{"formula": "α-cristobalite SiO2(101) slab with single (Q3) silanols at a coverage of 4.9 nm⁻²", "case": "Hf atom (in C4H11HfO3; bonded to 3 O, and to 2 O of the surface) of the adsorbed product of the step O-Hf(OEt)3* + H2O → O-Hf(OH)(OEt)2* + EtOH (earlier: Hf(OEt)4 monomer binds at O-H and loses OEt as EtOH), adsorption density 0.61 nm⁻²", "xc": "r2SCAN on r2SCAN+rVV10 geometries", "remark": "the product may have lower forms", "ground-state QTAIM charge of Hf [e]": 2.60, "QTAIM charge of Hf in the presence of the core hole, including the hole's charge [e]": 2.75, "adsorbate's uptake of Bader electrons in response to core ionisation (overstates the charge transfer)": 0.28}